Simulation summary

formula  space group  system  method  relative change in the (0001) interplanar spacing [%]
As<sub>2</sub>CrSe<sub>6</sub>  R3  (0001) biaxial strain, ε = +1.6%  rev-vdW-DF2  -0.708
Cd<sub>3</sub>S<sub>6</sub>Te<sub>2</sub>Zn<sub>5</sub>  P3m1  (0001) biaxial strain, ε = -1.6%  HSE06  1.096
La-Co-Sn compound La<sub>6</sub>CoSn<sub>2</sub>  P-62m  (0001) biaxial strain, ε = -1.5%  r2SCAN  1.687
F<sub>2</sub>ILa  R-3m  (0001) biaxial strain, ε = +3%  r²SCAN+D3(BJ)  -1.511
Nb<sub>2</sub>SSe<sub>9</sub>Sn<sub>3</sub>  P3m1  (0001) biaxial strain, ε = +3%  r²SCAN+rVV10  -2.174
Mg-Sc-Pt compound Mg<sub>2</sub>Sc<sub>2</sub>Pt<sub>3</sub>  R-3m  (0001) biaxial strain, ε = -1.5%  r2SCAN  1.573
hexagonal Mn5Ge3  P63/mcm  +2.4% biaxial strain in the (0001) plane  PBEsol  -0.700
As<sub>6</sub>GaIn<sub>6</sub>Sb  R3m  (0001) biaxial strain, ε = +1.2%  r2SCAN  -0.672